Relaxed structures from a DFT study of these cases:
- a Ga vacancy with added H near the interface of amorphous SiO2 on β-Ga2O3(-201)
- a Ga vacancy near the interface of amorphous SiO2 on β-Ga2O3(-201)

They can include metastable forms and reference structures, such as a clean host or a free molecule. Learned potentials proposed many of the starting structures, and made any amorphous part.

A periodic cell (Ga59O156Si33, net moment 1 μB), relaxed in HSE06:
248
Lattice="10.5862 0 0 0.3246 10.5813 0 0 0 27.0751" pbc="T T T"
Ga 4.143 6.86 0.297
Ga 8.037 0.609 0.368
Ga 10.304 2.912 0.649
Ga 1.796 4.786 0.671
O 9.816 1.135 0.835
O 3.55 5.187 0.817
O 5.863 7.195 0.904
O 8.089 9.416 0.897
O 1.474 3.046 1.086
O 9.003 6.554 1.06
O 2.099 0.322 1.208
Ga 6.42 8.857 1.315
O 10.801 8.888 1.266
O 6.984 1.662 1.401
O 3.082 8.016 1.38
O 4.158 2.401 1.464
O 6.336 4.503 1.455
O 5.18 10.127 1.519
O 9.114 3.889 1.576
O 0.879 5.998 1.677
Ga 4.598 4.113 2.194
Ga 0.201 0.095 2.264
Ga 5.356 1.235 2.318
Ga 7.481 3.26 2.286
Ga 6.626 6.126 2.328
Ga 9.08 8.475 2.268
Ga 2.516 2.121 2.385
Ga 1.532 7.56 2.424
Ga 3.568 9.623 2.406
Ga 9.739 5.486 2.539
O 7.245 8.022 2.967
O 9.569 10.078 3.236
O 0.826 1.557 3.277
O 1.758 9.33 3.318
O 3.519 0.763 3.435
O 5.824 2.898 3.436
O 3.023 3.706 3.372
O 5.123 5.702 3.384
O 10.095 7.304 3.405
O 7.998 5.348 3.451
O 6.404 0.122 3.618
O 8.578 2.308 3.631
O 0.188 4.404 3.726
O 4.58 8.553 3.667
O 2.379 6.553 3.782
Ga 8.076 0.634 4.12
Ga 10.273 2.708 4.181
Ga 1.9 4.839 4.229
Ga 6.235 9.067 4.235
Ga 4.098 6.892 4.274
Ga 5.633 3.116 5.237
Ga 1.623 9.434 5.211
Ga 3.451 0.957 5.274
Ga 7.825 5.238 5.292
Ga 10.014 7.327 5.269
O 5.134 1.435 5.828
O 7.322 3.567 5.847
O 1.102 7.791 5.832
O 3.291 9.859 5.842
O 0.125 0.072 5.943
O 9.511 5.67 5.875
O 7.951 0.733 5.992
O 2.302 2.177 6.019
O 10.137 2.842 6.049
O 6.638 6.418 6.045
O 8.79 8.504 5.959
O 4.498 4.284 6.084
O 1.759 4.952 6.09
O 3.929 7.055 6.122
O 6.07 9.166 6.056
Ga 9.475 10.061 6.937
Ga 6.152 0.375 7.015
Ga 0.756 1.59 7.029
Ga 8.359 2.492 7.052
Ga 2.94 3.695 7.082
Ga 10.545 4.584 7.105
Ga 5.105 5.816 7.128
Ga 2.145 6.695 7.093
Ga 7.269 7.915 7.074
Ga 4.304 8.816 7.138
O 7.694 9.696 7.948
O 9.553 1.24 8.035
O 6.827 1.857 8.116
O 1.17 3.341 8.092
O 8.968 4.006 8.136
O 0.575 6.132 8.066
O 2.736 8.238 8.094
O 4.953 10.379 8.108
O 1.766 0.513 8.25
O 3.362 5.461 8.154
O 5.537 7.597 8.155
O 10.465 9.011 8.184
O 3.96 2.611 8.307
O 6.138 4.744 8.337
O 8.272 6.873 8.371
Ga 9.999 7.336 8.811
Ga 1.559 9.432 8.827
Ga 3.426 0.953 8.925
Ga 5.644 3.054 8.865
Ga 7.809 5.189 8.972
Ga 7.49 9.881 9.721
Ga 9.427 1.358 9.873
Ga 1.081 3.442 9.958
Ga 3.289 5.586 10.019
Ga 5.432 7.782 10.042
O 9.161 10.277 10.406
O 0.5 1.799 10.499
O 2.753 3.904 10.551
O 4.991 6.066 10.599
O 10.141 7.486 10.594
O 3.196 1.137 10.741
O 5.574 3.134 10.721
O 10.491 4.636 10.723
O 7.027 8.388 10.662
O 4.218 8.949 10.729
O 1.421 9.53 10.652
O 7.576 5.016 10.817
O 2.177 6.772 10.838
O 6.125 0.303 10.897
O 8.409 2.362 11.111
Ga 10.298 9.143 11.519
Ga 5.881 4.771 11.658
Ga 0.514 6.227 11.657
Ga 1.489 0.701 11.841
Ga 8.97 4.215 11.777
Ga 2.721 8.38 11.772
Ga 6.438 1.907 11.959
Ga 3.567 2.816 11.95
Ga 4.574 10.493 11.981
Ga 7.281 9.668 12.325
O 10.39 0.182 12.556
O 8.753 8.617 12.623
O 4.755 1.6 12.745
O 4.316 4.453 12.737
O 9.352 5.905 12.688
O 2.916 10.024 12.719
Ga 9.143 1.447 12.758
O 0.823 7.95 12.809
O 1.945 2.339 12.85
O 1.509 5.165 12.972
O 3.782 7.277 13.04
O 7.51 0.748 13.06
O 6.827 3.593 13.134
O 9.702 3.137 13.206
O 5.708 9.444 13.192
Si 8.565 7.147 13.387
Ga 3.177 5.656 13.524
O 6.976 6.883 13.469
Ga 0.846 3.567 13.669
Ga 5.386 7.784 13.831
Si 0.464 7.99 14.413
O 9.509 7.521 14.689
Si 6.732 3.565 14.771
O 0.876 9.442 14.953
O 1.395 6.884 15.116
O 7.763 4.833 15.232
O 7.38 2.236 15.398
O 5.287 3.825 15.441
O 0.677 4.161 15.385
O 4.86 7.297 15.468
O 3.053 5.205 15.598
O 9.162 0.289 15.682
Si 1.378 5.484 15.911
O 7.269 5.656 16.131
Si 0.403 10.41 16.14
O 1.037 1.115 16.403
Si 7.978 1.129 16.405
Si 4.027 4.102 16.397
O 3.037 2.845 16.453
Si 4.82 8.032 16.857
O 3.883 9.372 16.896
O 6.762 0.279 17.032
O 6.346 8.423 17.263
Si 2.022 1.985 17.364
O 0.858 5.816 17.385
O 0.427 9.47 17.444
O 8.784 1.773 17.638
O 4.417 4.578 17.895
O 4.172 7.122 18.042
Si 6.677 9.733 18.131
O 3.021 1.067 18.217
O 7.991 4.131 18.243
Si 3.752 10.111 18.341
O 1.223 2.897 18.429
O 9.073 6.413 18.73
Si 4.798 5.872 18.832
Si 10.69 6.222 18.759
Si 8.353 2.698 18.864
O 6.391 6.104 18.9
Si 0.927 9.154 18.942
O 5.279 10.067 18.935
Si 7.832 5.46 19.147
O 7.914 9.47 19.138
O 2.498 9.463 19.156
O 0.729 7.598 19.282
O 7.019 2.123 19.584
Si 0.512 3.419 19.787
O 0.431 5.027 19.775
O 10.492 10.039 19.849
O 9.617 2.775 19.862
O 4.216 5.814 20.339
Si 8.963 9.755 20.336
O 7.872 4.977 20.69
Si 6.928 1.519 21.092
O 1.268 3.069 21.145
O 8.097 0.426 21.177
O 5.486 0.837 21.336
O 9.082 8.509 21.36
O 3.31 10.244 21.723
Si 4.356 5.552 21.948
Si 7.27 4.331 22.048
O 3.487 2.281 22.062
O 7.302 2.716 22.101
Si 4.098 0.81 22.156
O 5.703 4.693 22.181
Si 2.3 3.318 22.351
O 3.002 4.769 22.384
O 0.885 8.752 22.546
Si 9.832 8.608 22.795
Si 2.156 9.75 22.813
O 4.506 6.855 22.901
O 8.234 4.88 23.212
O 1.178 0.563 23.271
O 9.293 9.957 23.527
O 9.344 7.293 23.6
O 4.45 0.577 23.716
O 1.505 3.058 23.76
O 3.049 9.177 24.024
Si 8.264 6.195 24.149
O 6.74 6.66 24.24
Si 5.23 7.203 24.341
Si 0.938 1.679 24.39
O 5.54 8.795 24.533
Si 4.39 9.894 24.623
O 9.946 1.582 24.734
Si 9.014 0.231 24.892
O 8.696 5.782 25.634
O 4.312 6.739 25.569
O 7.698 0.72 25.653
O 1.694 1.362 25.797
O 9.954 9.718 25.935
O 4.105 10.408 26.131
O 0.221 7.228 26.289
O 1.827 9.328 26.332
Si 2.282 0.12 26.661
O 0.146 4.645 26.706
Si 0.385 8.767 26.694
Si 9.793 6.036 26.767

A periodic cell (Ga59O156Si33, net moment 1 μB), relaxed in HSE06:
248
Lattice="10.5862 0 0 0.3246 10.5813 0 0 0 27.0751" pbc="T T T"
Ga 4.127 6.847 0.311
Ga 8.016 0.603 0.374
Ga 10.28 2.91 0.663
Ga 1.777 4.779 0.693
O 9.795 1.131 0.841
O 3.53 5.178 0.835
O 5.843 7.185 0.923
O 8.067 9.409 0.905
O 1.45 3.039 1.103
O 8.992 6.553 1.065
O 2.084 0.329 1.213
Ga 6.401 8.848 1.336
O 10.785 8.895 1.273
O 6.96 1.651 1.409
O 3.059 8.009 1.384
O 4.135 2.391 1.48
O 6.312 4.492 1.474
O 5.158 10.117 1.531
O 9.088 3.882 1.59
O 0.858 5.992 1.696
Ga 4.575 4.101 2.215
Ga 0.173 0.089 2.275
Ga 5.333 1.224 2.332
Ga 7.456 3.246 2.3
Ga 6.599 6.116 2.35
Ga 9.059 8.47 2.279
Ga 2.492 2.109 2.399
Ga 1.516 7.552 2.438
Ga 3.547 9.614 2.417
Ga 9.712 5.481 2.552
O 7.224 8.015 2.983
O 0.8 1.546 3.291
O 1.736 9.32 3.328
O 9.544 10.07 3.251
O 3.494 0.749 3.449
O 2.994 3.697 3.385
O 5.099 5.689 3.403
O 10.067 7.298 3.42
O 5.797 2.881 3.453
O 7.973 5.341 3.468
O 6.38 0.108 3.634
O 8.55 2.292 3.644
O 0.161 4.395 3.737
O 4.559 8.54 3.679
O 2.359 6.544 3.798
Ga 8.05 0.62 4.147
Ga 10.244 2.699 4.191
Ga 1.872 4.831 4.242
Ga 4.078 6.88 4.297
Ga 6.212 9.055 4.258
Ga 1.592 9.414 5.224
Ga 3.424 0.932 5.29
Ga 5.603 3.092 5.257
Ga 7.792 5.22 5.31
Ga 9.976 7.316 5.288
O 5.106 1.411 5.848
O 1.069 7.771 5.846
O 7.292 3.546 5.86
O 9.479 5.655 5.889
O 3.26 9.836 5.856
O 0.086 0.041 5.965
O 7.912 0.711 6.021
O 2.274 2.154 6.033
O 8.748 8.489 5.983
O 10.103 2.82 6.059
O 4.463 4.266 6.09
O 1.721 4.935 6.102
O 6.605 6.398 6.068
O 3.908 7.037 6.143
O 6.039 9.147 6.08
Ga 0.717 1.572 7.031
Ga 9.432 10.038 6.971
Ga 6.115 0.36 7.055
Ga 8.316 2.472 7.079
Ga 2.911 3.675 7.093
Ga 10.509 4.565 7.118
Ga 5.076 5.787 7.149
Ga 2.107 6.671 7.107
Ga 7.232 7.895 7.105
Ga 4.279 8.791 7.157
O 7.643 9.674 8
O 9.516 1.215 8.051
O 1.136 3.315 8.096
O 8.936 3.984 8.143
O 0.535 6.111 8.092
O 2.706 8.212 8.103
O 4.91 10.359 8.127
O 6.785 1.846 8.153
O 3.322 5.436 8.155
O 5.517 7.583 8.194
O 10.418 8.963 8.206
O 1.721 0.49 8.254
O 3.933 2.598 8.325
O 6.106 4.717 8.354
O 8.229 6.849 8.397
Ga 1.517 9.404 8.804
Ga 3.382 0.941 8.921
Ga 5.607 3.043 8.935
Ga 9.952 7.296 8.863
Ga 7.777 5.159 8.996
Ga 7.445 9.855 9.784
Ga 9.398 1.308 9.894
Ga 1.045 3.408 9.958
Ga 3.232 5.559 10.019
Ga 5.42 7.736 10.088
O 9.141 10.225 10.392
O 0.472 1.76 10.503
O 2.709 3.873 10.551
O 4.923 6.033 10.593
O 1.355 9.454 10.631
O 3.155 1.105 10.734
O 10.428 4.575 10.714
O 9.979 7.406 10.67
O 5.531 3.146 10.788
O 7.574 4.97 10.827
O 2.068 6.724 10.807
O 7.007 8.367 10.776
O 4.183 8.89 10.759
O 6.076 0.27 10.959
O 8.363 2.269 11.144
Ga 10.254 9.091 11.51
Ga 0.427 6.155 11.681
Ga 2.616 8.352 11.712
Ga 8.928 4.051 11.756
Ga 5.883 4.851 11.755
Ga 1.444 0.704 11.861
Ga 3.549 2.81 11.948
Ga 6.369 1.902 12.031
Ga 4.505 10.477 11.963
Ga 7.174 9.6 12.414
O 10.355 0.133 12.552
O 2.84 9.989 12.694
Ga 9.068 1.335 12.842
O 4.681 1.563 12.769
O 4.254 4.425 12.76
O 0.683 7.856 12.812
O 1.925 2.302 12.859
O 9.372 5.577 12.86
O 8.843 8.954 12.864
O 1.431 5.078 12.954
O 6.827 3.579 13.137
O 6.162 6.432 13.09
O 3.449 7.289 13.107
O 7.407 0.723 13.152
O 9.681 2.995 13.244
O 5.579 9.404 13.231
Ga 3.078 5.58 13.507
O 7.338 7.156 13.482
Ga 0.797 3.492 13.688
Ga 5.028 7.808 13.813
Si 8.562 6.194 14.099
Si 0.398 7.892 14.416
Si 6.888 3.764 14.775
O 9.522 7.262 14.846
O 0.751 9.36 14.949
O 7.845 5.07 15.016
O 1.419 6.841 15.087
O 0.693 4.138 15.403
O 7.517 2.445 15.466
O 5.439 3.995 15.497
O 4.914 7.288 15.505
O 9.209 0.401 15.633
O 3.077 5.196 15.589
Si 1.414 5.461 15.915
Si 0.423 10.438 16.097
O 1.121 1.117 16.3
Si 8.04 1.239 16.393
O 3.153 2.845 16.416
Si 4.109 4.139 16.382
Si 4.88 8.077 16.866
O 3.929 9.407 16.87
O 6.812 0.367 16.98
O 6.409 8.492 17.235
Si 2.074 2.01 17.288
O 0.894 5.832 17.376
O 0.459 9.56 17.441
O 8.857 1.768 17.675
O 4.418 4.632 17.898
O 4.237 7.193 18.071
Si 6.734 9.819 18.085
O 3.03 1.096 18.193
O 8.034 4.147 18.206
O 1.247 2.928 18.34
Si 3.792 10.151 18.315
O 9.12 6.416 18.723
Si 4.838 5.913 18.832
O 6.439 6.118 18.835
Si 10.74 6.246 18.753
Si 8.407 2.728 18.866
Si 0.97 9.202 18.927
O 5.329 10.14 18.888
Si 7.87 5.467 19.125
O 2.549 9.486 19.135
O 7.969 9.55 19.097
O 0.759 7.641 19.243
O 7.064 2.168 19.588
Si 0.584 3.441 19.735
O 0.514 5.053 19.763
O 9.676 2.833 19.854
O 10.544 10.073 19.856
O 4.281 5.856 20.345
Si 9.006 9.798 20.318
O 7.877 4.984 20.667
Si 6.96 1.546 21.09
O 1.37 3.054 21.067
O 8.139 0.463 21.167
O 5.521 0.856 21.33
O 9.104 8.546 21.338
O 3.339 10.258 21.729
Si 7.293 4.352 22.042
Si 4.383 5.57 21.953
O 3.535 2.286 22.111
O 7.329 2.737 22.106
Si 4.14 0.811 22.168
O 5.728 4.71 22.188
Si 2.332 3.321 22.329
O 3.025 4.778 22.357
O 0.901 8.771 22.54
Si 9.845 8.637 22.782
Si 2.177 9.765 22.814
O 4.515 6.863 22.92
O 8.265 4.914 23.191
O 1.197 0.576 23.27
O 9.304 9.981 23.519
O 9.347 7.324 23.585
O 4.509 0.551 23.718
O 1.492 3.073 23.715
O 3.064 9.187 24.027
Si 8.279 6.218 24.143
O 6.748 6.66 24.243
Si 0.945 1.698 24.38
Si 5.236 7.193 24.367
O 5.54 8.781 24.593
Si 4.403 9.894 24.642
O 9.955 1.587 24.735
Si 9.018 0.24 24.895
O 8.714 5.804 25.624
O 4.315 6.708 25.584
O 7.701 0.733 25.654
O 1.704 1.393 25.79
O 9.937 9.71 25.933
O 4.097 10.431 26.136
O 0.232 7.232 26.308
O 1.812 9.358 26.329
Si 2.273 0.145 26.664
O 10.719 4.644 26.721
Si 0.38 8.777 26.702
Si 9.794 6.044 26.777

A periodic cell (Ga59O156Si33, charge -1), relaxed in HSE06:
248
Lattice="10.5862 0 0 0.3246 10.5813 0 0 0 27.0751" pbc="T T T"
Ga 4.137 6.861 0.323
Ga 8.023 0.606 0.392
Ga 10.291 2.909 0.684
Ga 1.786 4.785 0.703
O 9.807 1.129 0.841
O 3.542 5.185 0.825
O 5.857 7.194 0.926
O 8.075 9.411 0.914
O 1.467 3.039 1.092
O 8.996 6.549 1.068
O 2.092 0.332 1.21
O 10.79 8.895 1.275
O 6.965 1.661 1.411
O 3.067 8.021 1.388
Ga 6.409 8.855 1.365
O 4.149 2.396 1.482
O 6.324 4.494 1.476
O 5.164 10.126 1.53
O 9.096 3.888 1.593
O 0.865 6.005 1.692
Ga 4.589 4.105 2.223
Ga 0.188 0.088 2.286
Ga 5.343 1.228 2.348
Ga 7.467 3.25 2.318
Ga 9.069 8.475 2.294
Ga 2.506 2.115 2.404
Ga 6.614 6.118 2.353
Ga 3.562 9.619 2.435
Ga 1.528 7.556 2.453
Ga 9.721 5.487 2.566
O 7.24 8.014 2.99
O 0.812 1.556 3.282
O 1.746 9.326 3.33
O 9.558 10.073 3.254
O 3.002 3.709 3.373
O 5.109 5.695 3.397
O 10.077 7.301 3.428
O 3.51 0.755 3.453
O 5.809 2.884 3.459
O 7.982 5.339 3.471
O 6.406 0.096 3.623
O 8.572 2.283 3.638
O 0.182 4.39 3.725
O 4.59 8.536 3.672
O 2.384 6.542 3.791
Ga 8.067 0.618 4.169
Ga 10.259 2.701 4.205
Ga 1.887 4.835 4.254
Ga 4.097 6.884 4.311
Ga 6.234 9.055 4.284
Ga 1.596 9.422 5.241
Ga 3.443 0.929 5.308
Ga 5.623 3.089 5.275
Ga 7.802 5.233 5.325
Ga 9.984 7.328 5.309
O 5.135 1.399 5.834
O 7.319 3.547 5.841
O 1.088 7.766 5.832
O 3.278 9.823 5.832
O 9.5 5.654 5.875
O 0.09 0.051 5.963
O 7.926 0.709 6.03
O 2.288 2.157 6.027
O 8.757 8.499 5.999
O 10.12 2.824 6.062
O 4.479 4.27 6.084
O 1.741 4.94 6.103
O 6.62 6.413 6.075
O 3.929 7.041 6.149
O 6.06 9.148 6.095
Ga 0.734 1.572 7.047
Ga 9.435 10.049 7.008
Ga 6.128 0.361 7.091
Ga 8.331 2.482 7.088
Ga 2.929 3.677 7.103
Ga 10.522 4.571 7.129
Ga 2.119 6.674 7.122
Ga 7.244 7.912 7.146
Ga 5.096 5.789 7.165
Ga 4.286 8.791 7.17
O 9.534 1.218 8.054
O 6.796 1.875 8.119
O 1.156 3.324 8.092
O 8.947 3.997 8.133
O 0.54 6.123 8.079
O 2.709 8.219 8.094
O 7.65 9.685 8.055
O 4.889 10.367 8.083
O 1.746 0.482 8.247
O 3.345 5.438 8.154
O 5.541 7.588 8.213
O 10.444 8.966 8.198
O 3.954 2.591 8.313
O 6.129 4.71 8.347
O 8.246 6.845 8.404
Ga 1.531 9.407 8.837
Ga 3.405 0.941 8.942
Ga 9.966 7.311 8.879
Ga 5.619 3.038 8.953
Ga 7.791 5.159 9.017
Ga 9.441 1.295 9.909
Ga 7.433 9.929 9.874
Ga 1.069 3.417 9.967
Ga 3.272 5.558 10.03
Ga 5.473 7.74 10.122
O 9.162 10.229 10.42
O 0.51 1.768 10.482
O 2.739 3.872 10.544
O 4.966 6.033 10.597
O 5.892 0.442 10.667
O 3.147 1.116 10.739
O 10.431 4.571 10.707
O 10.006 7.407 10.667
O 4.2 8.876 10.729
O 1.365 9.448 10.651
O 5.529 3.177 10.788
O 7.587 4.976 10.84
O 2.095 6.716 10.784
O 7.038 8.417 10.849
O 8.365 2.269 11.109
Ga 10.248 9.09 11.602
Ga 0.441 6.16 11.664
Ga 2.623 8.357 11.716
Ga 8.934 4.029 11.761
Ga 5.891 4.832 11.781
Ga 1.518 0.705 11.873
Ga 6.379 1.82 11.931
Ga 4.621 10.448 11.898
Ga 3.579 2.794 11.957
O 10.456 0.186 12.55
Ga 7.435 9.248 12.673
O 2.946 9.982 12.682
Ga 9.069 1.263 12.816
O 4.72 1.538 12.755
O 4.245 4.415 12.769
O 0.783 7.816 12.791
O 1.959 2.311 12.877
O 1.417 5.057 12.932
O 9.372 5.549 12.87
O 7.405 0.598 12.981
O 9.102 8.801 13.024
O 6.817 3.548 13.117
O 3.458 7.271 13.084
O 9.664 2.947 13.236
O 6.102 6.346 13.177
O 5.69 9.343 13.19
Ga 3.055 5.573 13.482
O 7.295 7.09 13.467
Ga 0.778 3.473 13.67
Ga 5.001 7.812 13.809
Si 8.548 6.16 14.1
Si 0.281 7.908 14.348
Si 6.845 3.746 14.744
O 9.504 7.155 14.934
O 0.696 9.352 14.937
O 7.813 5.034 15.012
O 1.361 6.876 15.05
O 7.45 2.413 15.445
O 0.666 4.149 15.381
O 5.399 3.99 15.484
O 4.881 7.319 15.513
O 9.157 0.396 15.632
O 3.038 5.221 15.572
Si 1.36 5.5 15.863
Si 0.381 10.435 16.066
O 1.075 1.123 16.277
Si 7.996 1.24 16.386
O 3.109 2.86 16.404
Si 4.063 4.157 16.353
Si 4.836 8.094 16.874
O 3.889 9.425 16.88
O 6.774 0.373 17.002
Si 2.023 2.024 17.26
O 0.859 5.84 17.349
O 6.362 8.504 17.267
O 0.421 9.588 17.436
O 8.817 1.783 17.663
O 4.379 4.645 17.877
O 4.194 7.207 18.082
Si 6.685 9.835 18.106
O 2.974 1.114 18.181
O 7.992 4.155 18.207
O 1.198 2.935 18.323
Si 3.745 10.175 18.317
Si 10.704 6.258 18.715
O 9.081 6.43 18.705
Si 4.799 5.916 18.817
O 6.4 6.125 18.833
Si 8.373 2.736 18.857
Si 0.931 9.214 18.911
O 5.279 10.17 18.903
Si 7.835 5.482 19.115
O 2.506 9.504 19.141
O 7.914 9.561 19.128
O 0.72 7.651 19.222
O 7.039 2.17 19.593
Si 0.547 3.459 19.714
O 0.472 5.07 19.739
O 9.64 2.845 19.848
O 10.507 10.075 19.855
O 4.254 5.848 20.34
Si 8.974 9.805 20.327
O 7.853 5.008 20.663
Si 6.948 1.556 21.096
O 1.333 3.084 21.055
O 8.126 0.474 21.183
O 5.512 0.86 21.347
O 9.077 8.553 21.349
O 3.329 10.253 21.722
Si 4.366 5.57 21.946
Si 7.279 4.366 22.036
O 3.503 2.288 22.066
O 7.319 2.752 22.105
Si 4.117 0.819 22.159
O 5.711 4.712 22.187
Si 2.307 3.327 22.31
O 3.009 4.779 22.359
O 0.886 8.772 22.534
Si 9.83 8.642 22.785
Si 2.163 9.764 22.805
O 4.505 6.862 22.917
O 8.251 4.925 23.187
O 1.184 0.577 23.254
O 9.297 9.985 23.527
O 9.34 7.327 23.59
O 4.46 0.582 23.72
O 1.484 3.068 23.705
O 3.047 9.189 24.021
Si 8.274 6.222 24.15
O 6.743 6.67 24.251
Si 0.945 1.692 24.376
Si 5.231 7.209 24.358
O 5.537 8.803 24.535
Si 4.388 9.901 24.629
O 9.959 1.584 24.74
Si 9.018 0.24 24.907
O 8.717 5.8 25.625
O 4.318 6.749 25.588
O 7.705 0.735 25.668
O 1.719 1.381 25.774
O 9.94 9.705 25.933
O 4.101 10.413 26.134
O 0.229 7.233 26.305
O 1.811 9.354 26.329
Si 2.279 0.138 26.667
O 10.726 4.646 26.724
Si 0.381 8.774 26.709
Si 9.798 6.04 26.783
